First-principles data

Calculations on Pt_Ir in cubic MgYIr4 [F-43m] (6.25% Pt) with r²SCAN (remark: doubtful: the k-mesh, or the interpolation on it, may be too coarse) yield a density of states within about 0.4 eV of the Fermi level of 0.726 states/eV per atom. Calculations on Ba_Ca in rhombohedral Ca2PtNi3 [R-3m] (1 in 8) with MS-B86bl yield a density of states within about 0.4 eV of the Fermi level of 0.761 states/eV per atom. Calculations on monoclinic Ta2Sn4Pt2PSe15 [Cm] (close pair) with rVV10 yield a density of states within about 0.4 eV of the Fermi level of 0.361 states/eV per atom. Calculations on As_Ge (site 1 of 2) in tetragonal Si4CGe3 [P-4m2] (1 in 12) with r2SCAN+SOC yield a density of states within about 0.4 eV of the Fermi level of 0.135 states/eV per atom. Calculations on a neutral Ge vacancy (site 4 of 5) in Ge5Si5C2 [P1] (24-atom cell) with r²SCAN yield a density of states within about 0.4 eV of the Fermi level of 0.186 states/eV per atom. Calculations on rhombohedral Ta2W4Mo [R-3m] with LDA yield a density of states within about 0.4 eV of the Fermi level of 0.420 states/eV per atom. With r²SCAN, we obtain for monoclinic CsRbCd8P4Bi2 [C2/m] a density of states within about 0.4 eV of the Fermi level of 0.105 states/eV per atom. With HSE, we obtain for O substituting for B in Cr2B [I4/mcm] (25% O) a density of states within about 0.4 eV of the Fermi level of 0.462 states/eV per atom. With r2SCAN+rVV10, we obtain for Zn_Zr in tetragonal Zr2Si [I4/mcm] (1 in 16) a density of states within about 0.4 eV of the Fermi level of 0.590 states/eV per atom. Calculations on orthorhombic V6Cr5In [Immm] with HSE yield a density of states within about 0.4 eV of the Fermi level of 0.553 states/eV per atom. With MS-PBEl, we obtain for Ge_Si in orthorhombic TaCoSi [Pnma] (1 in 8) a density of states within about 0.4 eV of the Fermi level of 0.408 states/eV per atom. Calculations on K_Ba in orthorhombic Ba2Pd3Ga4Sn [C222] (1 in 6) with GGA-PBEsol yield a density of states within about 0.4 eV of the Fermi level of 0.498 states/eV per atom. Calculations on tetragonal Ti2MoCo [P4/mmm] with r²SCAN yield a density of states within about 0.4 eV of the Fermi level of 0.817 states/eV per atom, a spin polarisation near the Fermi level of 1.80 % and a largest spin moment on one atom of 1.046 μB. With optB88-vdW, we obtain for Cl_Se (site 2 of 2) in triclinic Sn6Sb2TeSe3 [P-1] (1 in 9) (remark: doubtful: the cells may differ in a second way, such as a distortion that only some of them made, so their differences needn't come from the stated change) a density of states within about 0.4 eV of the Fermi level of 0.382 states/eV per atom. Calculations on Pt_Al in Cr3Si-type Nb3Al (6.25% Pt) with r²SCAN yield a density of states within about 0.4 eV of the Fermi level of 1.127 states/eV per atom. Calculations on rhombohedral Y8BTe4Se3 [R-3m] with HSE12s yield a density of states within about 0.4 eV of the Fermi level of 0.305 states/eV per atom. With r²SCAN, we obtain for Vac_Hf⁰ (site 5 of 5) in trigonal Hf5ZrC3N3 [P3m1] (36-atom cell) a density of states within about 0.4 eV of the Fermi level of 0.153 states/eV per atom. Calculations on Rh_Co (site 3 of 6) in hexagonal IrCo11 [P-6m2] (9.09% Rh) with AM05 yield a density of states within about 0.4 eV of the Fermi level of 1.124 states/eV per atom, a spin polarisation near the Fermi level of -26.97 %, a net spin moment of the cell of 16.7 μB and a largest spin moment on one atom of 1.705 μB. With MS2, we obtain for rhombohedral Sc2Ir3Sn2 [R3m] a density of states within about 0.4 eV of the Fermi level of 0.399 states/eV per atom. Calculations on Vac_Te⁰ (site 1 of 3) in trigonal Hf2TiSe3Te3 [P3m1] (36-atom cell) with MS-PBEl yield a density of states within about 0.4 eV of the Fermi level of 0.340 states/eV per atom. With GGA-PBEsol, we obtain for a neutral Mn vacancy (next to 4 Ir and 4 Mn) in Mn2IrAl [F-43m] (32-atom cell) (remark: doubtful: the cells may be in different spin or electronic states, so their differences needn't come from the stated change) a density of states within about 0.4 eV of the Fermi level of 0.750 states/eV per atom, a spin polarisation near the Fermi level of 20.35 %, a net spin moment of the cell of 23.25 μB and a largest spin moment on one atom of 2.807 μB. Calculations on Nb substituting for Ti (14-fold site) in Ti2Pt2Cu2InAl [P-4m2] (1 in 8) with HISS yield a density of states within about 0.4 eV of the Fermi level of 0.178 states/eV per atom. Calculations on monoclinic Hf2Zr3TiFeSe2 [Cm] with AM05 yield a density of states within about 0.4 eV of the Fermi level of 0.800 states/eV per atom. With r2SCAN+D3(BJ), we obtain for trigonal Pt2Se3Te [P3m1] a density of states within about 0.4 eV of the Fermi level of 0.282 states/eV per atom.